T-phase (P42/nmc) HfO$_2$ (101) film with 6 layers of metal ions and vacuum on both sides, Miller indices based on a 3.6 × 3.6 × 5.2 Å unit cell, unpassivated, 2 Nd_Hf + 1 V_O per 45 Å² cell, Nd in the surface cation layer / r2SCAN+rVV10 (remark: this method missed its lab check; the doped film is only metastable; includes the doped film's leaving its phase with the dopants in the middle) / segregation energy from the film's middle (negative if favorable): -0.461 eV per Nd